First-principles data

## Pt2Al3 (space group P-3m1)
PBEsol+SOC results
density of states within about 0.4 eV of the Fermi level: 0.193 states/eV per atom

## CaRh6As4 (space group P-6m2)
optB88-vdW results
density of states within about 0.4 eV of the Fermi level: 0.482 states/eV per atom

## Zr3Pd4P4 (space group Immm), P-site Se (8-fold site), on 1 of 12 sublattice sites
r²SCAN results
density of states within about 0.4 eV of the Fermi level: 0.373 states/eV per atom

## VWPd (space group P4/nmm)
vdW-DF2 results
density of states within about 0.4 eV of the Fermi level: 0.774 states/eV per atom